Simulation summary

Within DD-RSH-CAM, interstitial oxygen (O_i) in β-Zn2P2O7 [C2/m] (remark: further charges may be stable) is found to have an ε(0/2−) − E_v of 3.86 eV and an E_c − ε(0/2−) of 4.39 eV.